DFT results

OH-terminated α-cristobalite SiO$_2$(101) (4.9 single silanols/nm²), etch step (*O)3Si(OH) + HCl(g) + H2O(g) → (*O)3SiCl + H2O(g) + H2O(g) (HCl replacing OH, with H2O as the proton's relay), 1.63 nm² cell by rev-vdW-DF2//r2SCAN+rVV10 (remark: not checked against measurements) → E$_{ads}$ of both molecules together before reaction (negative if bound) -1.28 eV, reaction energy from the separated reactants to the separated products 0.19 eV, final-state energy before desorption, relative to the separated reactants -0.24 eV, combined desorption energy of the two gas-phase products 0.43 eV